Calculated properties

nickel ruthenium silicide (NiRu3Si8) (Pm-3m) by vdW-DF-C09 -> heat of formation -0.29 eV per atom
In4GaAs2P3 (I-4m2) by DFT (r2SCAN) -> heat of formation -0.39 eV per atom